PtVSe2Te2 (space group Cm), parallel spin configuration / HSE06+D3(BJ) / total magnetic moment per atom: 0.17 μB per atom
AlW4Ta5 (space group P4/mmm) / r²SCAN / C33: 370.0 GPa / C44: 74.96 GPa / Poisson's ratio ν_H in the Hill approximation: 0.341 / polycrystalline longitudinal sound velocity: 4.566 km/s / v_t (polycrystal): 2.242 km/s / Debye temperature derived from elastic moduli: 292.8 K
CrLiTl2H6 (space group P-3m1) / DFT-LDA / total magnetic moment per atom: 0.30 μB per atom
Pd2Ir7 (space group P-31m) / PET-OMat-S (machine-learned potential) / E_f: 0.08 eV per atom
ordered AlSeBr0.25Cl0.25I0.5 (space group P1) / LAK (remark: doubtful) / electron effective mass m*: 0.44 m_e
Pd2Ta3 (space group I4/mmm), (100) in-plane biaxial strain of -1.5% / PET-OMAD-S (machine-learned potential) / energy difference ΔE with respect to the unstrained lattice: 3.056 meV atom⁻¹ / ⟨σ_∥⟩ (tension positive): -1.983 GPa
CuOsSc2 (space group P4/mmm) / GGA-PBEsol / E_f: -0.38 eV per atom
SnPb3Te4 (space group C2/m), +1% biaxial (001) strain at constant perpendicular cell length / r²SCAN / nearest-neighbor distance averaged over all atoms: 3.236 Å / minimum first-shell distance around Te: 3.213 Å / longest Te bond length in the first coordination shell: 3.304 Å